DFT results

* bare Rh(111), surface Rh atom (bonded to 9 Rh, and to 2 C of the adsorbate; 0.1 Å above the adsorbate-free surface's top heavy atom) beside intact adsorbed C2H2, coverage 1.01 per nm²: r2SCAN on r2SCAN+rVV10 geometries net Bader charge of the rhodium atom in the ground state 0.08 e, Bader atomic charge q(Rh) in the core-hole final state, hole charge counted -0.04 e